orthorhombic ordered InP₀.₇₅Sb₀.₂₅ (Pmm2), Se at the P position (Se_P) (site 1 of 2), substituted fraction x = 1/12 | HSE06 | computed widest band gap in the vicinity of the Fermi level 0.385 eV | computed gap between the highest occupied and lowest unoccupied levels 0.000 eV
orthorhombic intermetallic BaCuGa₂ (Cmcm) | r2SCAN+D3(BJ)-ATM | ΔHf -0.41 eV per atom
trigonal Ge₂As₂Te₅ (P-3m1), Cl at the Te position (Cl_Te) (next to 3 As), 5% Cl doping | r2SCAN+rVV10 | computed widest band gap in the vicinity of the Fermi level 0.348 eV | computed gap between the highest occupied and lowest unoccupied levels 0.000 eV
monoclinic ordered Sn₀.₄Ge₀.₂Si₀.₄ (C2/m), Al at the Ge position (Al_Ge), substituted fraction x = 1/6 | r2SCAN | density of electronic states g(E) within roughly 0.4 eV on either side of the Fermi level 0.115 states/eV per atom